Simulation summary

| Formula | Symmetry | System | Functional | Density of states within about 0.2 eV of the Fermi level [states/eV per atom] |
|---|---|---|---|---|
| TaCo$_{2}$Al(110) slab | P4/mmm | t$_{film}$ = 3.9 Å | r²SCAN | 0.970 |